{"compound": "Ti3NbN", "space_group": "Pm-3m", "method": "r2SCAN+SOC", "electronic density of states near the Fermi level (within about 0.4 eV) [states/eV per atom]": 0.606}
{"compound": "TaMnRh2", "space_group": "P4/mmm", "method": "PBEsol+SOC", "total magnetic moment per atom [μB per atom]": 0.55}
{"compound": "LaFe₂Ga₂", "space_group": "I4/mmm", "method": "PBEsol+SOC", "electronic density of states near the Fermi level (within about 0.2 eV) [states/eV per atom]": 0.819, "largest single-site spin moment (m_max) [μB]": 2.100, "highest atom-resolved orbital moment m_L in absolute value [μB]": 0.081}
{"compound": "V8Au", "space_group": "I4/mmm", "system": "+2% biaxial strain in the (001) plane", "method": "r2SCAN", "a [Å]": 9.101, "c-axis lattice parameter [Å]": 3.025, "theoretical density [g/cm^3]": 8.011, "mean nearest-neighbour distance [Å]": 2.545, "minimum first-shell coordination distance d_min of V [Å]": 2.452, "largest V–ligand distance in the first coordination shell [Å]": 3.186}